- Ni₁₀Al₂Se₃S [Amm2]: mBEEF DOS near EF (about ±0.4 eV) 0.497 states/eV per atom
- In₈PAs₆Sb [Cm], neutral In vacancy (site 3 of 8), 32-atom cell, from the pure elements: DFT-LDA (remark: doubtful: it includes the strain energy of another functional's geometry) E_f 3.55 eV
- TiNbMoCo [Imm2]: DFT (PBEsol) bulk modulus 203 GPa
- Mg2CdHg5S8 [I-42m]: r2SCAN meta-GGA hole effective mass (harmonic mean over directions) 0.274 m_e, ΔH_mix relative to MgCd₃S₄ (P4̄m2) and MgHg₃S₄ (P4̄m2) 1.276 meV/atom
- Ba₄Bi₂O [P2₁/m], neutral Bi vacancy (11-fold site), 28-atom cell: r2SCAN meta-GGA computed largest gap near EF 0.282 eV, computed gap between the highest occupied and lowest unoccupied levels 0.103 eV
- Co3Pd [P4/mmm], Au substituting for Pd, 1 in 8: r2SCAN meta-GGA DOS near EF (about ±0.4 eV) 0.799 states/eV per atom, near-EF spin polarization -65.52 %, M_tot per cell 47.31 Bohr magnetons, maximum site-projected spin moment 2.005 Bohr magnetons
- ScZrRuIr [F4̄3m]: optB88-vdW bulk modulus 180 GPa
- Ti₂FeIr (110) [P4/mmm], 6.3 Å film: r2SCAN meta-GGA (remark: doubtful) DOS near EF (about ±0.2 eV) 0.849 states/eV per atom, near-EF spin polarization -29.97 %, maximum site-projected spin moment 2.469 Bohr magnetons
- RuCuZn₂ (110) [Fm3̄m], 4.2 Å film: rev-vdW-DF2 WF 4.54 eV
- SnBr₂ [P6₃/m], neutral Sn antisite on the Br site (2-fold site), 36-atom cell, Sn-rich: r2SCAN meta-GGA (remark: doubtful: it includes the strain energy of another functional's geometry) E_f 2.17 eV
- SrLa₅In₄ [P4/mmm], Cd incorporated on the In sublattice (site 2 of 2), 1 in 16: optPBE-vdW (remark: doubtful: it includes the strain energy of another functional's geometry) substitution energy 0.26 eV
- keatite (SiO2) [P43212]: r2SCAN meta-GGA computed largest gap near EF 6.368 eV, computed gap between the highest occupied and lowest unoccupied levels 6.368 eV [expt.: SiO2 (quartz, P3121): band gap 9.0 eV (approximate)]
- RbK₂SbBr₆ [R3], neutral K vacancy (site 1 of 2), 40-atom cell: DFT (PBEsol) (remark: doubtful: the moment doesn't fit the electron count, so bands are partly filled on this k-mesh) computed largest gap near EF 2.983 eV, computed gap between the highest occupied and lowest unoccupied levels 0.000 eV
- Ta₂GaC MAX phase [P6₃/mmc], Zn incorporated on the Ga sublattice, 1 in 8: HSE06 hybrid DFT DOS near EF (about ±0.4 eV) 0.287 states/eV per atom
- TaW6Mo [P4/mmm]: HSE06 hybrid DFT DOS near EF (about ±0.4 eV) 0.304 states/eV per atom
- Sc₂MoSi₂ [P4/mbm], Ta incorporated on the Sc sublattice, 1 in 12: HSE06 hybrid DFT DOS near EF (about ±0.4 eV) 0.406 states/eV per atom
- La₃IrNi₂Zn₃, slab cut parallel to the (101̄0) plane, about 12 Å thick (on the ordered crystal's own axes): HSE06 hybrid DFT computed E_gap 0.00 eV
- V₄AlC₂P [P6̄m2], B incorporated on the C sublattice, 1 in 8: SCAN+rVV10 DOS near EF (about ±0.4 eV) 0.452 states/eV per atom
- Ca2Zn3In [Cm], Hg substituting for In, 1 in 4: DFT (PBEsol) DOS near EF (about ±0.4 eV) 0.498 states/eV per atom
- Fe₃Si (0001) [P6₃/mmc], 8.1 Å film: r2SCAN meta-GGA DOS near EF (about ±0.2 eV) 0.727 states/eV per atom, near-EF spin polarization -34.97 %, maximum site-projected spin moment 2.794 Bohr magnetons
- Pd3Au12In [P4/mmm], neutral In-on-Pd antisite (site 1 of 2), 32-atom cell, from the pure elements: DFT (PBEsol) E_f -0.17 eV
- Mn2Al [Fmmm]: DFT-LDA computed E_gap 0.00 eV
- TaNbSi (110) [Fmmm], 8.8 Å film: DFT (PBEsol) computed E_gap 0.00 eV
- PdIn₂ (100) [I4/mcm], 13.1 Å film: r2SCAN meta-GGA WF 3.85 eV